First-principles data

SevenNet-l3i5 (machine-learned potential) gives ScInO<sub>3</sub> in R3c a frequency of the lowest Γ-point optical mode (negative values denote imaginary frequencies) of 134.1 1/cm.

MACE-MPA-0 (machine-learned potential) predicts that LuScZr<sub>2</sub>O<sub>7</sub> in Imma has a frequency of the lowest Γ-point optical mode (negative values denote imaginary frequencies) of -189.3 1/cm.

PW91 predicts that corundum-type In2O3 in R-3c has a frequency of the lowest Γ-point optical mode (negative values denote imaginary frequencies) of 115.1 1/cm.

SevenNet-l3i5+D3(BJ) (machine-learned potential) gives Sr<sub>2</sub>BrI<sub>3</sub> in P3m1 a frequency of the lowest Γ-point optical mode (negative values denote imaginary frequencies) of 18.36 1/cm.

PBEsol predicts that a 2D sheet of SnSSe (+4.8% biaxial strain in its plane) has a frequency of the lowest Γ-point optical mode (negative values denote imaginary frequencies) of 128.5 1/cm.

PBE gives PbAl<sub>2</sub>TiO<sub>6</sub> in P4/mmm a frequency of the lowest Γ-point optical mode (negative values denote imaginary frequencies) of -390.3 1/cm.

PBE predicts that In<sub>2</sub>AlAsSb<sub>2</sub> in P3m1 has a frequency of the lowest Γ-point optical mode (negative values denote imaginary frequencies) of 30.14 1/cm.

SevenNet-0 (machine-learned potential) gives Hf<sub>3</sub>Pd<sub>2</sub>Si<sub>3</sub> in Cmcm a frequency of the lowest Γ-point optical mode (negative values denote imaginary frequencies) of 49.92 1/cm.